Simulation summary

[r²SCAN+rVV10] pilsenite (Bi4Te3) in R-3m, #166: single-axis rms displacement u_rms (Bi, 298 K) = 0.120 angstrom, single-axis rms displacement u_rms (Te, 298 K) = 0.106 angstrom
[r²SCAN+rVV10] BaIn2Te2Se2 in Cccm: single-axis rms displacement u_rms (Ba, 0 K) = 0.044 angstrom, single-axis rms displacement u_rms (In, 0 K) = 0.044 angstrom, single-axis rms displacement u_rms (Te, 0 K) = 0.043 angstrom, single-axis rms displacement u_rms (Se, 0 K) = 0.048 angstrom